formula & symmetry & system & method & remark & result \\
\hline
monoclinic ordered Zr0.5Ti0.5MoSi4 & Pm, no. 6 & - & r2SCAN+rVV10 & - & N(E) within ~0.4 eV of EF 0.375 states/eV per atom \\
tetragonal HfTa2Nb2N5 & I4mm, no. 107 & - & r2SCAN & - & N(E) within ~0.2 eV of EF 0.334 states/eV per atom \\
MnBr2 & - & sheet, same cell size and shape as FeBr2 & LDA & - & maximum site-projected spin moment 4.387 μB \\
monoclinic ordered GeS0.2Te0.8 & Cm, no. 8 & (001)-plane biaxial strain: +1.2% & GLLB-SC & - & mh* (harmonic average over directions) 0.292 m₀ \\
B4NPAs2 & R3m & - & r2SCAN & doubtful: the gap is so narrow that the bands may be crossed or inverted & calculated E_gap 0.12 eV \\
monoclinic Sc2GaN3 & C2/m, no. 12 & - & PET-OMat-S (machine-learned potential) & - & E_form -1.29 eV/atom \\
trigonal FeCoNi & P3m1, no. 156 & [0001] axis strained uniaxially by +2% & MACE-MPA-0 (machine-learned potential) & - & energy relative to the unstrained structure 3.629 meV per atom; axial stress under uniaxial loading (tensile positive) 5.115 GPa \\
orthorhombic Hf2CSi & Pmmn, no. 59 & - & r2SCAN & - & ρ 10.52 g/cm³; mean nearest-neighbour (NN) spacing 2.346 angstrom; cell parameter a 3.263 angstrom; unit-cell parameter b 5.110 angstrom; c-axis lattice parameter 7.515 angstrom; average distance from the Hf site to its 6 nearest neighbors 2.523 angstrom \\